Calculated properties

Calculations on monoclinic Ba$_{2}$SrCaS$_{4}$ (P2/m) with GGA-PBEsol yield a harmonic average of the effective mass of holes over crystal directions of 0.548 m0, a Voigt–Reuss–Hill shear modulus of 30.04 GPa, a Young's modulus E in the Hill approximation of 75.29 GPa, a highest phonon frequency at q = 0 for the cell used in the calculation of 247.2 cm⁻¹, a Poisson's ratio (Voigt–Reuss–Hill average) of 0.253 and a polycrystalline longitudinal sound velocity of 4.805 km s⁻¹.

With r2SCAN+SOC, we obtain for a neutral Te monovacancy in monoclinic HfPTe (C2/m) (30-atom supercell) a D(E) averaged from about 0.4 eV below to about 0.4 eV above E$_{F}$ of 0.182 states/eV per atom.

With PET-MAD-S 1.6 (machine-learned potential), we obtain for a neutral C monovacancy (site 5 of 7) in triclinic Hf$_{3}$Ta$_{4}$C$_{7}$ (P1) (relative to the pure elements, supercell of 42 atoms) an E$_{f}$ of 1.7 eV.

With HSE, we obtain for the (100) surface plane of tetragonal TaMnPt$_{2}$ (I4/mmm) (film thickness 3.9 Å) (remark: doubtful: it includes the strain energy of another functional's geometry) a surface formation energy of 2.0 J m⁻².